We ran r²SCAN+SOC on an AlAgYLa(110) slab in P4mm (10.1 Å film) and found that its near-Fermi-level density of states (DOS, window half-width ≈ 0.2 eV) is 0.831 states/eV per atom. When BeS in P-3m1 is calculated with SOGGA11, the direction-averaged hole mass mh (harmonic mean) is 0.644 m_0.